Computed values

Ac$_{6}$OsO$_{12}$ (space group R$\bar{3}$, rhombohedral) | r2SCAN meta-GGA (remark: the magnetic order is undecided) | net magnetic moment 0.11 μB/atom
Y$_{5}$Si$_{3}$ (space group P6$_{3}$/mcm, hexagonal), (11$\bar{2}$2) slab | r2SCAN meta-GGA | work function 3.21 eV; vs measured: Y5Si3 (P63/mcm): work function 3.5 eV
fergusonite LaNbO$_{4}$ (space group C2/c, monoclinic) | Boltzmann equation in r²SCAN | share of the lattice thermal conductivity that is tunnelling between modes in r2SCAN at 300 K 15.6 % | ratio of the best direction's lattice thermal conductivity to the worst's at 300 K by the Boltzmann equation in r2SCAN 1.46 | lattice thermal conductivity in its worst direction at 300 K by the Boltzmann equation in r2SCAN 2.34 W/(m K) | mean width of the phonons, as a share of their frequency, in r2SCAN at 300 K 3.3 % | mean lattice thermal conductivity at 300 K by the Boltzmann equation in r2SCAN 2.84 W/(m K)
Ra$_{3}$TiTa$_{4}$O$_{15}$ (space group Pc, monoclinic) | r2SCAN meta-GGA | shear modulus 76 GPa | Young's modulus 192 GPa